Computed values

Task: estimate the DFT-r2SCAN result for ordered Si0.5Ge0.5O2 in No. 1 ((100) in-plane biaxial strain of +1%, no out-of-plane cell relaxation).
Answer: lowest ω_opt(Γ) (< 0 if imaginary) 62.86 cm-1, ⟨ε_∞⟩ 2.611 and direction-averaged n(0) 1.616

Task: estimate the r2SCAN+SOC result for LaS2 in No. 71.
Answer: E_form -2.13 eV atom⁻¹
In the lab, LaS2 (phase not stated) shows a formation enthalpy of -2.265 eV/atom (298 K).

Task: estimate the PET-MAD-S 1.6 (machine-learned potential) result for BeHgS2 in No. 160.
Answer: B_0 68 GPa

Task: estimate the LDA (VWN) result for Ni8AgAu in P2/m.
Answer: density of states N(E) averaged over approximately E_F ± 0.4 eV 1.470 states/eV per atom, spin polarization near E_F -60.56 % and maximum spin magnetic moment on a single atom 0.671 μ_B

Q: What does DFT-PBEsol give for Sc3Pd2Au in No. 123?
A: The B_0 is 122 GPa.

Q: What does SOGGA give for In2GaAl3P6 in No. 156?
A: The volume is 21.8 A^3/atom.

Task: estimate the SevenNet-0 (machine-learned potential) result for CaF2-type PtGa2.
Answer: lowest ω_opt(Γ) (< 0 if imaginary) 130.9 cm-1

Q: What does DFT-HSE06 give for GaAlB2Sb4 in No. 8?
A: The volume is 23.0 A^3/atom.

Task: estimate the DFT-PBEsol result for Sr2AlNbO6 in No. 123 (remark: doubtful: the cell's symmetry or starting geometry may have kept it from a lower structure).
Answer: calculated smallest valence-to-conduction band gap at the same k-point 1.105 eV

Task: estimate the DFT-HSE06 result for TiIrRhPt in No. 47 (uniaxial [100] strain of +3%, laterally clamped).
Answer: lowest ω_opt(Γ) (< 0 if imaginary) 118.7 cm-1

Task: estimate the DFT-HSE06 result for SrO2 in No. 136.
Answer: calculated energy gap 5.19 eV

Q: What does r2SCAN+SOC give for Mo3Rh in No. 223?
A: The density of states N(E) averaged over approximately E_F ± 0.2 eV is 1.245 states/eV per atom.

Q: What does MACE-MPA-0 (machine-learned potential) give for AlTaO4 in No. 65?
A: The lowest ω_opt(Γ) (< 0 if imaginary) is 125.0 cm-1.

Q: What does HSE12s give for In2B3As3Sb2 in No. 44 (under 16 GPa pressure)?
A: The density of states N(E) averaged over approximately E_F ± 0.2 eV is 0.307 states/eV per atom.

Q: What does DFT (LDA) give for Ta6TiVCo4 in No. 38?
A: The calculated energy gap is 0.00 eV.

Task: estimate the DFT-r2SCAN result for V6CN2 in P-31m (on the lattice of Ta6CN2).
Answer: mean nearest-neighbour (NN) spacing 2.128 Å and mean distance d_avg of the 3 nearest atoms from the V site 2.144 Å

Task: estimate the SevenNet-l3i5 (machine-learned potential) result for Mg4NiZn3 in No. 123 (remark: doubtful: it relaxed to a cell whose proportions differ from the given one's by over 8%).
Answer: B_0 56 GPa

Q: What does PET-OMat-S+D3(BJ) (machine-learned potential) give for BeZn3S2TeSe in No. 38?
A: The transverse sound velocity v_t of the polycrystalline aggregate is 2.643 km s⁻¹ and the Debye temperature from elastic wave velocities is 319.4 K.

Q: What does PET-MAD-S 1.6 (machine-learned potential) give for ordered Sn1.25Si0.75C in No. 156?
A: The E_form is 0.53 eV atom⁻¹.

Task: estimate the HSE06+D3 result for 1T-PtS2 ((10-10) in-plane biaxial strain of +3%, no out-of-plane cell relaxation).
Answer: calculated smallest valence-to-conduction band gap at the same k-point 1.726 eV

Q: What does DFT-HSE06 give for SrCa4CdS6 in No. 12 (remark: without LO-TO splitting)?
A: The highest-frequency Γ mode without LO–TO splitting is 272 cm-1.

Q: What does DFT-PBEsol give for WRu2Zn in No. 225 (under 2.5 GPa pressure)?
A: The volume is 13.7 A^3/atom.

Q: What does DFT-r2SCAN give for Mg2SiGeAs4 in No. 82 (remark: without LO-TO splitting)?
A: The highest-frequency Γ mode without LO–TO splitting is 384 cm-1.

Q: What does DFT-PBEsol give for WTa2Pt in No. 123?
A: The lowest ω_opt(Γ) (< 0 if imaginary) is 45.89 cm-1.